Calculated properties

| formula | space group | method | calculated band gap [eV] |
|---|---|---|---|
| CuMoVTa | F$\bar{4}$3m | SCAN | 0.00 |